formula, case, functional, theoretical widest gap near the Fermi level [eV], theoretical gap between filled and empty levels [eV], observed
ordered inverse spinel Zn₂TiO₄, "substitutional Pt impurity at the Zn site (Pt_{Zn}) (6-fold site), sublattice concentration 1/8", r2SCAN+D3(BJ)-ATM, 1.368, 1.368, "undoped Zn2TiO4 (cubic inverse spinel, Fd-3m): optical gap = 3.44 eV (direct Tauc plot, phase assigned within multiphase powder, diffuse reflectance Tauc plot)"